DFT results

GaIn5S3Se3 in P3m1, No. 156 was studied in r2SCAN+D3(BJ), where its unit-cell edge length a equals 3.901 angstrom and its cell length c equals 24.67 angstrom. A neutral vanadium vacancy defect (Va(V)) in Al4O7V in Cmcm, No. 63 (48-atom cell, from the pure elements) was studied in hybrid DFT (HSE06) (remark: doubtful: it includes the strain energy of another functional's geometry), where its formation energy equals 4.74 eV. Ag3AuCr2Pd2 in Fmmm, No. 69 was studied in DFT (LDA) (remark: doubtful: it includes the strain energy of another functional's geometry), where its formation energy per atom equals 0.21 eV atom⁻¹. MgS2TeZn2 (100) in Imm2, No. 44 (6.0 Å film) was studied in DFT (LDA) (remark: doubtful: it includes the strain energy of another functional's geometry), where its surface energy equals 0.56 J m-2. Mg2O5Te in C2/c, No. 15 was studied in DFT (r2SCAN), where its unit-cell edge length a equals 10.36 angstrom, its unit-cell edge length b equals 5.153 angstrom, its cell length c equals 7.182 angstrom and its β (conventional cell) equals 112.3 deg. Within DFT (r2SCAN), Al2In3N2P3 (100) in Imm2, No. 44 (3.8 Å film) is found to have an electron affinity of 4.10 eV. Cu3NiTe3Se in R3m was studied in MACE-MPA-0 (machine-learned potential), where its formation energy per atom equals -0.10 eV atom⁻¹. A Lu atom occupying an Y lattice site (Lu(Y)) in RhSbY in F-43m, No. 216 (1 in 8) was studied in rMS-RPBEl, where its DOS near EF (about ±0.4 eV) equals 0.880 states/eV per atom. The (110) surface of Ga3PAs2 in Cmc21 (11.6 Å film) was studied in HSE12, where its VBM depth below vacuum equals 5.67 eV. Within DFT-PBEsol, BaCuGa2 (001) in Cmcm, No. 63 (10.6 Å film) is found to have a DOS near EF (about ±0.2 eV) of 0.592 states/eV per atom. Within PET-MAD-S 1.6 (machine-learned potential), a Hf atom occupying a Cu lattice site (Hf(Cu)) in Cu2La2O5 in Pbam, No. 55 (1 in 8) is found to have an energy of substitution of -6.38 eV. Within hybrid DFT (HSE06), a Cu atom occupying a Pb lattice site (Cu(Pb)) (3-fold site) in O4Pb3 in P4_2/mbc, No. 135 (1 in 12) is found to have a cell length c of 6.702 angstrom, an avg. dopant–NN distance (3 neighbors) of 1.909 angstrom and a ΔV_atom/V_atom of -3.326 %. The (110) surface of MgLaSi2 in I41/amd (4.5 Å film) was studied in vdW-DF, where its DOS near EF (about ±0.2 eV) equals 0.515 states/eV per atom. Within DFT (r2SCAN), Ga2N7Sc5 (001) in C2/m, No. 12 (13.7 Å film) is found to have a surface energy of 2.07 J m-2. Within DFT (r2SCAN), SrGa6 in P4/mmm is found to have a DOS near EF (about ±0.4 eV) of 0.278 states/eV per atom. As10Au3Ba6Cu9Zn2 in C2, No. 5 (close pair) was studied in SG4, where its DOS near EF (about ±0.4 eV) equals 0.317 states/eV per atom. A neutral Ge-on-Si antisite defect (Ge(Si)) (site 2 of 8) in Ge3Si8Sn3 in P1, No. 1 (42-atom cell, from the pure elements) was studied in PET-MAD-S 1.6 (machine-learned potential), where its formation energy equals -0.06 eV. A neutral H interstitial in GeC in P63/mmc (36-atom cell) was studied in hybrid DFT (HSE06), where its computed widest DOS gap near the Fermi level EF equals 0.846 eV and its computed energy gap between occupied and unoccupied states equals 0.000 eV. Within DFT-PBEsol, CdHg2S4Zn (100) in I-42m, No. 121 (14.3 Å film) is found to have a VBM depth below vacuum of 6.28 eV. GeInTe3 in R-3, No. 148 was studied in rVV10, where its volume per atom equals 32.9 Å³/atom. Within DFT (r2SCAN), Fe2Ni3Pt2 (101) in I4/mmm, No. 139 (7.8 Å film) is found to have a computed band-gap energy of 0.00 eV. A Ga atom occupying a Zn lattice site (Ga(Zn)) in Mg3Pt3Zn2 in P6_3/mcm, No. 193 (1 in 8) was studied in DFT-PBEsol, where its DOS near EF (about ±0.4 eV) equals 0.373 states/eV per atom. MgMnO6Sc2 (11-20) in R-3, No. 148 (5.3 Å film) was studied in r2SCAN+rVV10, where its highest spin moment of any atom equals 2.502 μ_B. A neutral Ca vacancy defect (v(Ca)) (11-fold site) in Ca3Ga4Mg2 in C2/m, No. 12 (27-atom cell) was studied in DFT-PBEsol, where its DOS near EF (about ±0.4 eV) equals 0.472 states/eV per atom.